{"formula": "C11H11FN2O", "sg": "P21, no. 4", "xc": "HSE06 hybrid DFT", "calculated Eg (direct) [eV]": 5.02, "calculated Eg (with SOC) [eV]": 4.97}